AsSeCl (C2/m), two-dimensional crystal, 1L nanosheet; DFT (r2SCAN); ionization potential 6.19 eV
HfZrGa2(1 1 0) slab (I41md), film thickness 4.1 Å; DFT (r2SCAN) (remark: doubtful); ionization potential 4.50 eV
Ga4AlAs5(1 0 0) slab (Imm2), film thickness 4.0 Å; DFT-PBEsol; ionization potential 5.33 eV
Rb2PdO2(0 1 0) slab (Cmc21), film thickness 11.2 Å; r²SCAN+D3(BJ); ionization potential 1.92 eV